| crystal | symmetry | theory | result | lab value |
|---|---|---|---|---|
| K2ZnO2 | Ibam | r2SCAN+rVV10 | crystallographic density D$_{x}$ 3.56 g/cm3; E$_{compound}$ − E$_{competing}$ phases -19 meV atom⁻¹; atomization energy per atom 3.37 eV atom⁻¹ | density 3.36 g/cm³ (orthorhombic) |
| tetragonal Pt$_{8}$Al | I4/mmm, no. 139 | DFT-r2SCAN | shear modulus 77 GPa; modulus of elasticity 211 GPa | - |